1. monoclinic CaMgO4 (calcium magnesium oxide) (space group P21/c), P-1 order with 67% unlike pairs: TM theoretical electronic band gap 3.8 eV